First-principles data

## zincblende silicon carbide, Co_Si center, net magnetization 4 μB (q = -1), 3 μB (q = -2)
r2SCAN + one-dimensional multiphonon theory with HSE06 coupling results
remark: the spin is unsure; other routes probably dominate; such values missed their lab check badly, and real capture can be far faster
direct multiphonon capture cross-section at 300 K (electron capture at charge -1): 8.3e-24 cm²

## cassiterite (tin dioxide), vanadium-on-tin substitution, net magnetization 1 μB (q = 0), 2 μB (q = -1)
HSE06 + one-dimensional multiphonon theory results
remark: other routes probably dominate; such values missed their lab check badly, and real capture can be far faster
direct multiphonon capture cross-section at 300 K (electron capture at charge 0): 2.1e-24 cm²
direct multiphonon capture cross-section at 450 K (electron capture at charge 0): 4.9e-24 cm²
direct multiphonon capture coefficient at 300 K (electron capture at charge 0): 5e-17 cm³/s
activation energy of the capture cross-section near 300 K (electron capture at charge 0): 0.05 eV

## zincblende indium phosphide, Mo_In center, net magnetization 2 μB (q = +1), 1 μB (q = 0)
r2SCAN + one-dimensional multiphonon theory with HSE06 coupling results
remark: other routes probably dominate; such values missed their lab check badly, and real capture can be far faster
direct multiphonon capture cross-section at 300 K (electron capture at charge +1): 7.3e-20 cm²

## monoclinic ZrO2 (P21/c), Y on Zr's site, net spin 2 μB at charge +1 and 1 μB at charge 0, in a metastable form at charge +1
HSE06 + one-dimensional multiphonon theory results
remark: the same atoms are lower as another defect; the host also self-traps holes; from an extrapolated curve; such values missed their lab check badly, and real capture can be far faster
direct multiphonon capture cross-section at 300 K (hole capture at charge 0): 5.2e-16 cm²
direct multiphonon capture cross-section at 150 K (hole capture at charge 0): 6.2e-17 cm²
direct multiphonon capture cross-section at 450 K (hole capture at charge 0): 1.6e-15 cm²
direct multiphonon capture coefficient at 300 K (hole capture at charge 0): 3.3e-09 cm³/s
activation energy of the capture cross-section near 300 K (hole capture at charge 0): 0.08 eV

## B4 zinc oxide, Os_Zn center, overall spin moment 2 μB when the defect charge is +2, 3 μB when it is +1, metastable arrangement when it is +2
HSE06 + one-dimensional multiphonon theory results
remark: a lower electronic state was found; the spin is unsure; such values missed their lab check badly, and real capture can be far faster
direct multiphonon capture cross-section at 300 K (hole capture at charge +1): 2.8e-22 cm²
direct multiphonon capture cross-section at 150 K (hole capture at charge +1): 3.9e-24 cm²
direct multiphonon capture cross-section at 450 K (hole capture at charge +1): 3.6e-21 cm²
direct multiphonon capture coefficient at 300 K (hole capture at charge +1): 2.5e-15 cm³/s
activation energy of the capture cross-section near 300 K (hole capture at charge +1): 0.17 eV

## alpha-alumina (R-3c, no. 167), Hg_Al center, net magnetization 1 μB (q = -2), 0 μB (q = -3)
HSE06 + one-dimensional multiphonon theory results
remark: such values missed their lab check badly, and real capture can be far faster
direct multiphonon capture cross-section at 300 K (electron capture at charge -2): 3.2e-18 cm²
direct multiphonon capture cross-section at 150 K (electron capture at charge -2): 1.8e-19 cm²
direct multiphonon capture cross-section at 450 K (electron capture at charge -2): 1.4e-17 cm²
direct multiphonon capture coefficient at 300 K (electron capture at charge -2): 6.1e-11 cm³/s
activation energy of the capture cross-section near 300 K (electron capture at charge -2): 0.10 eV

## β-Ga2O3 (C2/m), vanadium (V, which isn't a vacancy) on Ga's site, on the Ga site with 6 O neighbours at a mean 2.00 Å, net spin 0 μB at charge +2 and 1 μB at charge +1, in a metastable form at charge +2
r2SCAN + one-dimensional multiphonon theory with HSE06 coupling results
remark: from an extrapolated curve; other routes probably dominate; depends on where the coupling is taken; such values missed their lab check badly, and real capture can be far faster
direct multiphonon capture cross-section at 300 K (electron capture at charge +2): 7.5e-20 cm²

## IGZO (InGaZnO4) (P2/m, no. 10), V_Ga–Hf_In, cation-ordered structure, In site coordinated by 6 O, average distance 2.19 Å, total magnetic moment 2 μB for q = 0 and 1 μB for q = -1
DD-r2SCAN + one-dimensional multiphonon theory with HSE06 coupling results
remark: one charge is never the lowest (negative U); from an extrapolated curve; such values missed their lab check badly, and real capture can be far faster
direct multiphonon capture cross-section at 300 K (electron capture at charge 0): 4.5e-18 cm²